First-principles data

With LDA, we obtain for the hexagonal-diamond germanium(10-10) surface [P6₃/mmc] (H-passivated thin film, t = 10.4 Å) a surface formation energy with respect to the bulk and H₂ molecules of 0.173 J/m^2.